First-principles data

1. CoB(210)/La3TaO7(100) stack: r2SCAN+rVV10 (remark: this method failed a lab check: work of separation) interface separation energy 1.16 J m⁻²
2. ScNbO4(110)/c-BN(110) stack: r2SCAN+rVV10 interface separation energy 1.78 J m⁻², minimum interfacial distance 1.48 Å, interface dipole -1.73 eV
3. As2Se3(010)/Sr2GeSe4(100) stack: r2SCAN+rVV10 interface separation energy 0.42 J m⁻², minimum interfacial distance 3.13 Å, interface dipole 0.37 eV
4. Ti2AlN(0001)/Al5C3N(0001) stack: r2SCAN+rVV10 (remark: this method failed a lab check: work of separation) interface separation energy 2.11 J m⁻²